At the DFT-r2SCAN level, an interstitial C atom in YGe₆₄ (P-43m, No. 215) shows an excess volume of the cell with one added C atom over the pristine cell of 3.3 Å3 and a net spin moment change of the simulation cell after inserting one carbon atom of 0.00 μ_B.